DFT results

[PET-OMat-S (machine-learned potential)] Ga-II (I4̄3d), -0.8% uniaxial strain along [111]: E_strain = -3.950 meV/atom, uniaxial stress (tension positive) = 0.851 GPa
[DFT-PBEsol] Mg₁₄AlGa (Amm2), +4.5% shear strain between [100] and [001] (remark: doubtful): E_strain = 1.675 meV/atom